interstitial H near the interface of amorphous HfO2 on amorphous SiO2 (0.7 Å into the amorphous SiO2 from interface 2, bonded to 1 O at charge +1, bonded to 1 Hf at charge -1) was studied in HSE (remark: one site in one model; its depth differs with its charge; this method missed its lab check), where its +1/-1 trap level above the valence band edge of amorphous HfO2 equals 3.79 eV, its (+1/-1) charge transition level below the CBM of amorphous HfO2 equals 1.77 eV, its +1/-1 trap level above the valence band edge of amorphous SiO2 equals 4.26 eV and its (+1/-1) charge transition level below the CBM of amorphous SiO2 equals 3.21 eV.
Within HSE, hydrogen interstitial near the heterointerface of an amorphous HfO2 film on amorphous Al2O3 (0.8 Å from interface 2 in a-Al2O3, bonded to 1 O for q = +1 and to 2 Hf for q = -1) (remark: one site in one model; not converged with the cell's size; its depth differs with its charge; this method missed its lab check) is found to have a +1/-1 trap level above the valence band edge of amorphous HfO2 of 3.37 eV, a (+1/-1) charge transition level below the CBM of amorphous HfO2 of 2.19 eV, a +1/-1 trap level above the valence band edge of amorphous Al2O3 of 3.15 eV and a (+1/-1) charge transition level below the CBM of amorphous Al2O3 of 2.28 eV.
hydrogen interstitial near the heterointerface of an amorphous HfO2 film on amorphous InGa3Zn2O8 (site in a-InGa3Zn2O8 at 0.2 Å from interface no. 1, bound to 1 O in the +1 state and to 1 Hf plus 1 Zn in the -1 state) was studied in HSE (remark: one site in one model; one charge is only metastable; this method missed its lab check), where its +1/-1 trap level above the valence band edge of amorphous HfO2 equals 3.52 eV and its (+1/-1) charge transition level below the CBM of amorphous HfO2 equals 2.03 eV.
an unsaturated bond on a Ga atom bonded to three As atoms, close to the interface of HfO2 on GaAs(110) (0.9 Å beneath interface 1 in GaAs, upper (110) GaAs–HfO2 interface) was studied in HSE (remark: one site in one model; this method failed its lab check on Si and SiC), where its 0/-1 trap level above the valence band edge of amorphous HfO2 equals 4.56 eV and its (0/-1) charge transition level below the CBM of amorphous HfO2 equals 0.99 eV.